First-principles data

Compound; Symmetry; Case; Functional; Local magnetic moment on the Si atom in charge state +3, within its PAW sphere [μ_B]; Local magnetic moment on the Si atom in charge state -1, within its PAW sphere [μ_B]
cubic Sc2O3; Ia-3; Si on O's site; r2SCAN; 0.02; 0.06